triclinic I4 Li1 V1 [P-1] | r²SCAN+U+rVV10 | V-projected spin moment magnitude from a calculation with spin-orbit coupling: 2.06 μB | total spin magnetization with SOC: 2.01 μB per formula unit
rhombohedral Fe3 Ni2 O24 P6 Sn1 [R3] | r2SCAN | Ni-projected spin moment magnitude from a calculation with spin-orbit coupling: 1.70 μB | total spin magnetization with SOC: 17.99 μB per formula unit
trigonal Mn1 Te2 [P-3m1] | r²SCAN+rVV10 | Mn-projected spin moment magnitude from a calculation with spin-orbit coupling: 3.68 μB | Te-projected spin moment magnitude from a calculation with spin-orbit coupling: 0.20 μB | total spin magnetization with SOC: 3.20 μB per formula unit
Li2PaBr6 [P-31m] | r²SCAN+rVV10 | Pa-projected spin moment magnitude from a calculation with spin-orbit coupling: 0.90 μB | total spin magnetization with SOC: 0.93 μB per formula unit
rhombohedral S1 Te1 V1 [R-3m] | r²SCAN+rVV10 | V-projected spin moment magnitude from a calculation with spin-orbit coupling: 1.38 μB
monoclinic Bi1 Cr1 S3 [P21/m] | r²SCAN+rVV10 | Cr-projected spin moment magnitude from a calculation with spin-orbit coupling: 2.83 μB | total spin magnetization with SOC: 2.99 μB per formula unit
monoclinic Co2 F7 Tl3 [C2] | r²SCAN+U+rVV10 | Co-projected spin moment magnitude from a calculation with spin-orbit coupling: 2.62 μB